Compound; Space group; Theory; Result
Cu4Zr2TeS5; Cm; r2SCAN; "mean distance from Te to its 3 nearest neighbours 2.614 Å; mean distance from S to its 3 nearest neighbours 2.368 Å"
VSn2TaTe8; P2/m; r2SCAN+D3(BJ); mean distance from Te to its 3 nearest neighbours 2.871 Å
In2Ga4TeS3Se2; Cm; r2SCAN+D3(BJ); "mean distance from Te to its 3 nearest neighbours 2.642 Å; mean distance from S to its 3 nearest neighbours 2.441 Å"
Sb6Se6TeS2; Cm; HSE06+D3; "mean distance from Te to its 3 nearest neighbours 2.967 Å; mean distance from S to its 3 nearest neighbours 2.664 Å"
NbSn2PtTe4Se4; P2/m; r2SCAN+D3(BJ); "mean distance from Te to its 3 nearest neighbours 2.814 Å; mean distance from Se to its 3 nearest neighbours 2.691 Å"
VIr2Te6; C2/m; r2SCAN; mean distance from Te to its 3 nearest neighbours 2.687 Å
NbTi2Te6; C2/m; r2SCAN+rVV10; mean distance from Te to its 3 nearest neighbours 2.778 Å